First-principles data

When WOF4 + SiHCl → WO(SiHClF)F3 (insertion, gas phase) is calculated with ωB97X-D3(BJ), the W Hirshfeld charge (product) is 0.80 e and the Si Hirshfeld charge (product) is 0.33 e.